Calculations on the reaction GaF(NH2)(g) + e⁻ → Ga(NH2)(g) + F⁻(g) with ωB97M-V//ωB97X-D3(BJ) (remark: not checked against measurements) yield a thermochemical threshold at 0 K of 0.09 eV. Calculations on an O atom (bonded to 3 In; to 4 In without the defect; 3.28 Å from the defect) at an O vacancy (charge 0; the missing O was bonded to 4 In; nearest metals In at 1.8 Å, In at 2.0 Å, In at 2.6 Å, In at 3.0 Å and In at 3.7 Å) in non-crystalline In2O3 with DFT (r2SCAN) (remark: not checked against measurements; a learned potential made the glass; it may ionize in a larger cell; with the core hole its sign may differ) yield an O 1s BE shift (initial state only) vs. mean O BE of the defect-free film of 0.05 eV and an O 1s BE shift (initial state only, same atom, defective minus pristine) of -0.48 eV.